DFT results

formula  system  method  remark  a_iso(¹¹⁹Sn) [MHz]  anisotropic ¹¹⁹Sn hyperfine coupling constant b (A∥ = a + 2b) [MHz]
cassiterite (SnO₂)  Nb_Sn-Zn_Sn, charge 0, spin 1/2, about Cs symmetry, nucleus: Sn with 6 O at 2.04 to 2.09 Å, 4.82 Å from the atom with the most spin, mean of 2 alike  r²SCAN on HSE06 geometries  the isotropic part lacks core polarization  28.2  -0.73